Computed values

alpha-CaF2, O substitutional on F, 1-in-32 replacement; r²SCAN; ΔE_sub 4.96 eV
Mo2S3Se (P3m1), P substitutional on S (site 1 of 3), 1-in-12 replacement; PET-OMAD-S+D3(BJ) (machine-learned potential); ΔE_sub 1.47 eV
Hf4Se3Te5 (P3m1), Sb substitutional on Te (site 1 of 5), 1-in-15 replacement; MACE-MPA-0 (machine-learned potential) (remark: doubtful: it includes the strain energy of another functional's geometry); ΔE_sub 1.49 eV
MgCdZn4O6 (magnesium cadmium zinc oxide) (P3m1), In substitutional on Zn (site 4 of 4), 1-in-12 replacement; PBE+D3 (remark: doubtful: it includes the strain energy of another functional's geometry); ΔE_sub 0.21 eV
hexagonal Ag2O, Pb substitutional on Ag, 1-in-18 replacement; LDA (remark: doubtful: it includes the strain energy of another functional's geometry); ΔE_sub -1.56 eV
LiC (lithium carbide) (Immm), P substitutional on C, 1-in-16 replacement; PBE (remark: doubtful: it includes the strain energy of another functional's geometry); ΔE_sub 1.56 eV
WRuSi (tungsten ruthenium silicide) (P31m), As substitutional on Si (3-fold site), 1-in-9 replacement; r²SCAN+SOC (remark: doubtful: it includes the strain energy of another functional's geometry); ΔE_sub 1.10 eV
LaAu intermetallic (Cmcm), K substitutional on La, 1-in-12 replacement; vdW-DF-C09 (remark: doubtful: it includes the strain energy of another functional's geometry); ΔE_sub 1.59 eV
WMoPt2 (Pmm2), Cr substituting for Mo, 1 in 8; PET-OMat-S (machine-learned potential); ΔE_sub 0.39 eV
Zr2Ti2CN3 (R-3m), F substitutional on N (next to 3 Ti and 3 Zr), 1-in-12 replacement; SevenNet-0 (machine-learned potential); ΔE_sub -0.42 eV
rocksalt ZrC, Ti substitutional on Zr, 1-in-16 replacement; LDA (remark: doubtful: it includes the strain energy of another functional's geometry); ΔE_sub 0.57 eV
InAl4Sb5 (indium aluminum antimonide) (Cm), S substitutional on Sb (site 2 of 5), 1-in-15 replacement; PBEsol (remark: doubtful); ΔE_sub -0.15 eV
epsilon-W2C, P substitutional on C (site 1 of 2), 1-in-9 replacement; PET-OMat-S (machine-learned potential); ΔE_sub 2.26 eV
hexagonal Li3P (P63/mmc), Cd substituting for Li (9-fold site), under +2% of biaxial strain in the (0001) plane, 1 in 54; WC (remark: doubtful: it includes the strain energy of another functional's geometry); ΔE_sub 1.15 eV
MnSiN2 (Pna2_1), Ga substitutional on Si, 1-in-8 replacement; r²SCAN; ΔE_sub 2.84 eV
Li6CdTl5 intermetallic (P3m1), Sn substitutional on Tl (site 5 of 5), 1-in-15 replacement; PET-OMAD-S (machine-learned potential); ΔE_sub -0.34 eV
Ca3Hg3As2P (P3), Si substitutional on As (next to 6 Ca and 3 Hg), 1-in-6 replacement; MACE-MPA-0 (machine-learned potential); ΔE_sub 0.79 eV
ScAl3C3 (scandium aluminum carbide) (P6_3/mmc), Sn substitutional on Al (4-fold site), 1-in-18 replacement; PET-OMat-S (machine-learned potential); ΔE_sub 2.59 eV
Ba3Sr3P4O16 (C2/m), F substituting for O (site 1 of 6), 1 in 16; LDA (remark: doubtful: it includes the strain energy of another functional's geometry); ΔE_sub 2.60 eV
W3Mo4 intermetallic (R3m), Cr substitutional on W (next to 4 Mo and 4 W), 1-in-12 replacement; rVV10 (remark: doubtful: it includes the strain energy of another functional's geometry); ΔE_sub 0.32 eV
C11b Hf2Cu, Ti substitutional on Hf, 1-in-18 replacement; r²SCAN (remark: doubtful: it includes the strain energy of another functional's geometry); ΔE_sub 0.19 eV
Ti5Al2C3 (titanium aluminum carbide) (R-3m), Hf substitutional on Ti (site 1 of 3), 1-in-20 replacement; LDA; ΔE_sub 0.34 eV
SnGe5N8 (R-3m), O substitutional on N (next to 4 Ge), 1-in-16 replacement; SCAN (remark: doubtful: it includes the strain energy of another functional's geometry); ΔE_sub -1.49 eV
ThNi2B2C (I4/mmm), Fe substituting for Ni, 1 in 10; PBEsol; ΔE_sub 0.25 eV